{"formula": "RbSn2AsBr2", "sg": "No. 187", "xc": "DFT (r2SCAN)", "elastic stiffness constant C44 [GPa]": 17.32, "Hill-averaged Poisson ratio": 0.323, "longitudinal wave speed cL in a polycrystal [km/s]": 3.119, "isotropic aggregate VS [km/s]": 1.594, "θD from elastic constants [K]": 166.8}